Calculated properties

[r²SCAN] Y2CoGa8 (Cmmm), Cd substituting for Ga (site 3 of 3), 1 in 24: density of states within about 0.4 eV of the Fermi level = 0.284 states/eV per atom
[GGA-PBEsol] hexagonal SnGe3 (P63mc, no. 186), neutral V_Ge (next to 1 Ge and 3 Sn), cell size N_atoms = 32: density of states within about 0.4 eV of the Fermi level = 0.222 states/eV per atom
[GGA-PBEsol] L21 AlFe2V, Zn_Fe, on 1 of 16 sublattice sites: density of states within about 0.4 eV of the Fermi level = 0.376 states/eV per atom
[r²SCAN+rVV10] rhombohedral TiVCN (R3m, no. 160), O_N, O doping level: 14.3%: density of states within about 0.4 eV of the Fermi level = 0.417 states/eV per atom